According to DFT (r2SCAN), MgRh₃Zr₂ in #65 has an elastic constant (C11) of 216 GPa, an elastic constant (C12) of 111 GPa, an elastic constant (C13) of 144 GPa, an elastic constant (C22) of 217 GPa, an elastic constant (C23) of 154 GPa and an elastic constant (C33) of 199 GPa. According to DFT (r2SCAN), Ga₄Mg₂NiPd in #38 has an elastic constant (C44) of 37.8 GPa, an elastic constant (C55) of 39.4 GPa and an elastic constant (C66) of 55.4 GPa.